{"formula": "cubic copper", "sg": "#225", "case": "unsupported 0.76-nm-thick nanosheet with (110) faces, made, thickness: 6 atomic layers, top-side adsorbate: ordered F at 5.5 atoms/nm², temperature: 300 K, transport direction: [001]", "xc": "RPBE on rescaled r2SCAN geometries", "remark": "not checked against measurements", "ballistic conductance per unit width [G₀/nm]": 8.00, "Sharvin conductance per unit cross section GSh/A [×10¹⁵ S/m²]": 0.795, "specific ballistic conductance (G/A) divided by its bulk value": 0.757, "σ/σ_bulk (same constant τ)": 0.552, "ballistic conductance ratio G/G_clean (same crystallographic direction)": 0.812}
{"formula": "tetragonal-phase HfO2 with space group P42/nmc", "case": "epitaxially strained to the (101) plane of the polar phase at +3% biaxial strain, in its own lowest-energy orientation", "xc": "r2SCAN+rVV10", "remark": "not checked against measurements; the tetragonal cell is distorted, and is tetragonal only on average", "shortest cell edge in the pseudocubic setting [Å]": 5.038, "length of the middle pseudocubic axis [Å]": 5.169, "largest pseudocubic lattice parameter [Å]": 5.189}
{"formula": "the aqueous oxidation of the Si-H bond of Si-H on the dimer of a nine-atom cage cut from Si(100) and capped with H (a cluster model of silicon) by peracetic acid", "case": "3 further explicit waters, etchant at 1 mol/L, one-step oxidation", "xc": "ωB97M-V/SMD//B3LYP-D4", "remark": "this method missed its lab check; B3LYP-D4 and ωB97M-V disagree, so the saddle may be misplaced; probably too high, as this functional overestimates saddles with a long O-O bond", "maximum Gibbs energy rise from the reactants or any minimum to a later transition state at 25 °C [kJ/mol]": 140.2, "log10(k_Eyring/s⁻¹) per bond at 25 °C with 1 mol/L etchant": -11.8, "Eyring log(k2/M⁻¹ s⁻¹) per bond at 25 °C and infinite dilution": -11.8}
{"formula": "electron-induced dipolar dissociation of gaseous SnCl2(OH2) into Cl⁻ and SnCl(OH2)⁺", "xc": "ωB97M-V//ωB97X-D3(BJ)", "remark": "not checked against measurements", "thermochemical threshold Eth(0 K) [eV]": 6.87}